{"formula": "TaW3Se6Te2", "sg": "P-6m2", "xc": "GGA-PBEsol", "density of states within about 0.4 eV of the Fermi level [states/eV per atom]": 0.232}
{"formula": "Cd3Pr", "sg": "R-3m", "case": "+2% biaxial strain in the (0001) plane", "xc": "LDA", "density of states within about 0.4 eV of the Fermi level [states/eV per atom]": 2.339, "largest spin moment on one atom [μB]": 2.229}
{"formula": "Be2Cr", "sg": "P63/mmc", "case": "-2.4% biaxial strain in the (10-10) plane, other dimensions held", "xc": "GGA-PBE", "remark": "doubtful", "density of states within about 0.4 eV of the Fermi level [states/eV per atom]": 0.362, "energy relative to the unstrained cell [meV/atom]": 17.02, "mean in-plane stress, positive in tension [GPa]": -12.85}
{"formula": "Ti3Zr3C2N4", "sg": "Cm", "case": "uniaxial strain ∥ [010]: +3%, transverse dimensions constant", "xc": "r2SCAN+rVV10", "density of states within about 0.4 eV of the Fermi level [states/eV per atom]": 0.345}
{"formula": "Mo2WNbS8", "sg": "Pmm2", "case": "shear strain of +4.5% between the [100] and [001] directions", "xc": "LDA", "density of states within about 0.4 eV of the Fermi level [states/eV per atom]": 0.295}
{"formula": "ordered Mo0.75W0.25O2", "sg": "P2/m", "case": "in the Nb3WO8 lattice", "xc": "GGA-PBE", "density of states within about 0.4 eV of the Fermi level [states/eV per atom]": 0.449}
{"formula": "Ti3NbO8", "sg": "P2/m", "case": "shear strain of +3% between the [010] and [001] directions", "xc": "GGA-PBE", "remark": "doubtful", "density of states within about 0.4 eV of the Fermi level [states/eV per atom]": 0.343}
{"formula": "NbRh6Ge6", "sg": "P6/mmm", "xc": "GGA-PBE", "density of states within about 0.4 eV of the Fermi level [states/eV per atom]": 0.470}
{"formula": "PdPtFeCr", "sg": "Pmm2", "case": "in the CrFePtNi lattice", "xc": "LDA", "density of states within about 0.4 eV of the Fermi level [states/eV per atom]": 0.983, "largest spin moment on one atom [μB]": 2.404}
{"formula": "Mn4LiO8", "sg": "R-3m", "xc": "GGA-PBEsol", "remark": "doubtful", "density of states within about 0.4 eV of the Fermi level [states/eV per atom]": 0.311, "spin polarisation near the Fermi level [%]": -98.72}
{"formula": "Mo6CaS8", "sg": "R-3", "xc": "GFN1-xTB (tight binding)", "density of states within about 0.4 eV of the Fermi level [states/eV per atom]": 0.558}
{"formula": "WTiS3Se", "sg": "P3m1", "xc": "LDA", "density of states within about 0.4 eV of the Fermi level [states/eV per atom]": 0.303}
{"formula": "NbW3Se8", "sg": "Pmm2", "xc": "PBE+D3(BJ)", "density of states within about 0.4 eV of the Fermi level [states/eV per atom]": 0.265}
{"formula": "ScRh6C2S2", "sg": "Pm", "case": "+3% biaxial strain in the (100) plane", "xc": "GGA-PBE", "density of states within about 0.4 eV of the Fermi level [states/eV per atom]": 0.649, "energy relative to the unstrained cell [meV/atom]": 10.35, "mean in-plane stress, positive in tension [GPa]": 3.582}
{"formula": "iron (Fe)", "sg": "I4/mmm", "case": "+2% (001) biaxial strain, out-of-plane dimension fixed", "xc": "vdW-DF-C09", "density of states within about 0.4 eV of the Fermi level [states/eV per atom]": 1.405, "largest spin moment on one atom [μB]": 1.532, "observed": "unstrained Fe (γ (fcc)): ordered moment 0.7 μB (for Fe, precipitates in fcc copper, 1.5-4.6 K, neutron diffraction)"}
{"formula": "tantalum hemicarbide (Ta2C)", "sg": "Pbcn", "xc": "GGA-PBE", "density of states within about 0.4 eV of the Fermi level [states/eV per atom]": 0.358}
{"formula": "GeBiGa3Te7", "sg": "P3m1", "case": "+1.5% biaxial strain in the (0001) plane, other dimensions held", "xc": "rVV10", "remark": "doubtful: the average over energy may be far from the value at the Fermi level itself, and can even change the other way", "density of states within about 0.4 eV of the Fermi level [states/eV per atom]": 0.478}
{"formula": "Co9MoTa2", "sg": "R3m", "xc": "WC", "density of states within about 0.4 eV of the Fermi level [states/eV per atom]": 0.987}
{"formula": "Ni3CoSi8", "sg": "P4/mmm", "xc": "GGA-PBE", "density of states within about 0.4 eV of the Fermi level [states/eV per atom]": 0.219}
{"formula": "TiW2HfO8", "sg": "P2/m", "case": "-2.4% equibiaxial strain in (001)", "xc": "GGA-PBE", "density of states within about 0.4 eV of the Fermi level [states/eV per atom]": 0.490}
{"formula": "PdPtFe2", "sg": "P4/mmm", "case": "spin polarization neglected", "xc": "RPBE", "density of states within about 0.4 eV of the Fermi level [states/eV per atom]": 2.156}
{"formula": "VNbO4", "sg": "I4_1md", "xc": "GGA-PBEsol", "density of states within about 0.4 eV of the Fermi level [states/eV per atom]": 0.407, "spin polarisation near the Fermi level [%]": 75.53, "largest spin moment on one atom [μB]": 1.285}
{"formula": "NbTi3Si8", "sg": "Pmm2", "xc": "rSCAN", "remark": "doubtful: the average over energy may be far from the value at the Fermi level itself, and can even change the other way", "density of states within about 0.4 eV of the Fermi level [states/eV per atom]": 0.299}
{"formula": "NiCo3Si8", "sg": "C2/m", "case": "+1.5% equibiaxial strain in (100)", "xc": "RPBE", "density of states within about 0.4 eV of the Fermi level [states/eV per atom]": 0.275}
{"formula": "VTaTi2S8", "sg": "Cmm2", "case": "+1.5% equibiaxial strain in (100)", "xc": "GGA-PBE", "density of states within about 0.4 eV of the Fermi level [states/eV per atom]": 0.445, "spin polarisation near the Fermi level [%]": 46.73, "largest spin moment on one atom [μB]": 1.115}
{"formula": "ordered Sn0.4375Ge0.1875Si0.375", "sg": "Pm", "case": "+3% (010) biaxial strain, out-of-plane dimension fixed", "xc": "r²SCAN", "density of states within about 0.4 eV of the Fermi level [states/eV per atom]": 0.150, "energy relative to the unstrained cell [meV/atom]": 20.36, "mean in-plane stress, positive in tension [GPa]": 3.906}
{"formula": "antiperovskite PdMn3N", "sg": "Pm-3m", "case": "AFM, alternating (111) planes", "xc": "r²SCAN", "density of states within about 0.4 eV of the Fermi level [states/eV per atom]": 0.711, "largest spin moment on one atom [μB]": 3.521}
{"formula": "Co6Nb7 μ phase", "xc": "r²SCAN", "density of states within about 0.4 eV of the Fermi level [states/eV per atom]": 1.026}
{"formula": "BaMoP2O8", "sg": "C2/m", "case": "+0.8% biaxial strain in the (001) plane", "xc": "GGA-PBE", "remark": "doubtful", "density of states within about 0.4 eV of the Fermi level [states/eV per atom]": 0.229, "spin polarisation near the Fermi level [%]": 99.67}
{"formula": "Zn17Lu2", "sg": "R-3m", "xc": "GGA-PBEsol", "density of states within about 0.4 eV of the Fermi level [states/eV per atom]": 0.244}
{"formula": "Fe4LaP12", "sg": "Im-3", "case": "+0.75% equibiaxial strain in (001)", "xc": "LDA", "remark": "doubtful", "density of states within about 0.4 eV of the Fermi level [states/eV per atom]": 0.286}
{"formula": "NbSiC2", "sg": "P3m1", "xc": "r²SCAN", "density of states within about 0.4 eV of the Fermi level [states/eV per atom]": 0.277}